DFT results

Within r²SCAN, La2Au3Ga (Pmm2) is found to have a 5d orbital population per La atom (occupied states) of 2.1, an occupied La 5d band centre relative to EF of -2.70 eV, a 4f orbital population per La atom (occupied states) of 0.2, an occupied La 4f band centre relative to EF of -2.05 eV, a 5d orbital population per Au atom (occupied states) of 9.6 and an occupied Au 5d band centre relative to EF of -4.87 eV.